Simulation summary

Q: What does RPBE//r²SCAN+rVV10 give for the reaction Ru(EtCp)(NC4H4) → Ru(EtCp)* + NC4H4* (Ru(EtCp)(NC4H4) = (ethylcyclopentadienyl)(pyrrolyl)ruthenium) on bare C54 TiSi2(001) surface (surface cell area 1.57 nm²) (remark: r2SCAN+rVV10 missed its lab check on barriers; a higher saddle may lie on the way; the adsorbed molecule has a nearly broken bond; the slab has a lower form)?
A: The activation barrier from the adsorbed state is 0.34 eV.

Q: What does ωB97M-V/SMD//B3LYP-D4 with 12 explicit outer waters and a learned potential's vibrations give for the aqueous conversion of [Zn(C7H6N2)(OH)(H2O)2]⁺ (tetrahedral, singlet, ligand bound by 1 ring N, protonated at ring N) to [Zn(C7H6N2)(OH)(H2O)4]⁺ (octahedral, singlet, ligand bound by 1 ring N, protonated at ring N) (balanced by liquid water; ligand, in any protonation state: benzimidazole) (remark: not checked against measurements; unsure by about 10 kJ/mol)?
A: The standard free energy change ΔG° at 25 °C is 8.0 kJ/mol.